1. In2Ga2STe3 in P3m1, Mg_In defect (next to 1 In and 3 S), 25% Mg substitution: r2SCAN+D3(BJ) mean distance between the dopant and its 4 nearest neighbours 2.551 Å, change in cell volume per atom -1.626 %
2. cristobalite-type BPO4 in I-4, Hg_B defect, 1 out of 8: DFT-r2SCAN mean distance between the dopant and its 4 nearest neighbours 2.109 Å, change in cell volume per atom 5.094 %
3. La2Y2Lu2O9 in P3m1, Cl_O defect (next to 3 La and 1 Lu), 1 out of 27: DFT-PBE mean distance between the dopant and its 4 nearest neighbours 2.815 Å, change in cell volume per atom 5.843 %
4. SiO2 in P6322, B_Si defect, 1 out of 12: DFT-PBEsol (remark: doubtful: the cell's symmetry or starting geometry may have kept it from a lower structure) mean distance between the dopant and its 4 nearest neighbours 1.452 Å
5. Sn3Ge4Si5 in P3m1, Ga substituting for Ge (site 4 of 4), 1 in 12: DFT (LDA) (remark: doubtful) mean distance between the dopant and its 4 nearest neighbours 2.430 Å
6. GaBAs2 in R3m, Cd_Ga defect, 1 out of 7: DFT-PBEsol (remark: doubtful) mean distance between the dopant and its 4 nearest neighbours 2.487 Å, change in cell volume per atom 0.548 %
7. hexagonal diamond Si, Ga_Si defect, 2.78% Ga substitution: DFT-PBEsol (remark: doubtful) mean distance between the dopant and its 4 nearest neighbours 2.398 Å
8. NaScN2I2 in P4/mbm, S substituting for I, 12.5% S: DFT-PBEsol mean distance between the dopant and its 4 nearest neighbours 2.581 Å, change in cell volume per atom -3.980 %
9. TlGaTi2S6 in Pmm2, As substituting for S (4-fold site), 8.33% As: DFT-PBEsol mean distance between the dopant and its 4 nearest neighbours 2.433 Å, change in cell volume per atom -11.12 %
10. InGaBAs3 in P3m1, Se_As defect (next to 3 B and 1 Ga), 1 out of 12: DFT-PBE mean distance between the dopant and its 4 nearest neighbours 2.808 Å, change in cell volume per atom 5.863 %
11. Cu4OSe in P-43m, Bi_Se defect, 1 out of 4: DFT-PBEsol mean distance between the dopant and its 4 nearest neighbours 2.552 Å, change in cell volume per atom -0.143 %
12. Zn3CdTe2Se2 in Cmm2, Ga_Cd defect, 1 out of 4: DFT-r2SCAN (remark: doubtful: two programs disagree under PBEsol) mean distance between the dopant and its 4 nearest neighbours 2.655 Å
13. ordered In1.5Ga0.5O3 in R3, P_O defect (site 1 of 2), 16.7% P substitution: DFT-PBE mean distance between the dopant and its 4 nearest neighbours 2.384 Å, change in cell volume per atom 22.49 %
14. MgSnO2 in Pm, Al_Sn defect (site 2 of 3), 1 out of 6: r2SCAN+D3(BJ) mean distance between the dopant and its 4 nearest neighbours 1.858 Å, change in cell volume per atom -12.23 %
15. HfNbO4 in P-4m2, La_Hf defect, 1 out of 4: DFT-PBEsol mean distance between the dopant and its 4 nearest neighbours 2.454 Å, change in cell volume per atom 9.594 %
16. FeSe in P4/nmm, Sb substituting for Se, 25% Sb: rev-vdW-DF2 mean distance between the dopant and its 4 nearest neighbours 2.527 Å
17. BeBr2 in Ibam, B substituting for Be, 25% B: PBE+D3(BJ) (remark: doubtful: the cells may differ in a second way, such as a distortion that only some of them made, so their differences needn't come from the stated change) mean distance between the dopant and its 4 nearest neighbours 2.243 Å
18. Ni2TlS2 in I4/mmm, Cl_S defect, 1 out of 10: DFT-PBEsol mean distance between the dopant and its 4 nearest neighbours 3.073 Å, change in cell volume per atom 3.899 %
19. α-ZnCl2, Au_Zn defect, 1 out of 10: DFT-PBEsol mean distance between the dopant and its 4 nearest neighbours 2.405 Å, change in cell volume per atom 7.786 %
20. SiCO4 in P1, Al_C defect (site 1 of 2), 1 out of 4: DFT-PBEsol mean distance between the dopant and its 4 nearest neighbours 1.749 Å, change in cell volume per atom 5.803 %
21. TiO in Pm-3m, F_O defect, 1 out of 12: DFT-PBE mean distance between the dopant and its 4 nearest neighbours 2.232 Å, change in cell volume per atom 1.726 %
22. wurtzite SiC, Ga_Si defect, 5.56% Ga substitution: DFT-PBEsol (remark: doubtful) mean distance between the dopant and its 4 nearest neighbours 2.020 Å
23. CuAlAsI in I212121, S_As defect, 25% S substitution: DFT-PBE mean distance between the dopant and its 4 nearest neighbours 2.334 Å, change in cell volume per atom 0.635 %
24. Cu3AgI4 in P-43m, Te_I defect, 25% Te substitution: DFT-PBEsol (remark: doubtful) mean distance between the dopant and its 4 nearest neighbours 2.541 Å
25. SnGeCSi9 in Cm, Co substituting for Si (site 6 of 9), 11.1% Co: DFT-PBEsol mean distance between the dopant and its 4 nearest neighbours 2.288 Å, change in cell volume per atom -14.19 %
26. CuAgBr2 in P-4m2, Te_Br defect, 1 out of 16: DFT-PBEsol (remark: doubtful) mean distance between the dopant and its 4 nearest neighbours 2.537 Å
27. ZnSiO3 in Ibam, In_Si defect, 25% In substitution: DFT-PBEsol mean distance between the dopant and its 4 nearest neighbours 2.029 Å, change in cell volume per atom -10.78 %
28. HgZn4S5 in Cm, Bi substituting for S (site 3 of 5), 1 in 15: DFT-PBEsol mean distance between the dopant and its 4 nearest neighbours 2.809 Å, change in cell volume per atom 2.420 %
29. ordered InSe0.5S0.5 in P-6m2, Hg_In defect (next to 1 In and 3 Se), 25% Hg substitution: PBE+D3(BJ) (remark: doubtful) mean distance between the dopant and its 4 nearest neighbours 2.665 Å